Calculated properties

Compound; Symmetry; System; Method; Remark; Mo 3d core-level shift relative to the perfect crystal [eV]
molybdenite (molybdenum disulfide); P6_3/mmc, hexagonal; Ti–vacancy complex (Ti_Mo–V_S), 2H polytype, at the measured lattice, charge 0, atom: Mo with 5 S at 2.32 to 2.39 Å, 2.5 Å from the defect; PBEsol ΔSCF on r2SCAN geometries; "such values missed their lab check, which had only other elements; the ground state's spin is unsure"; -0.46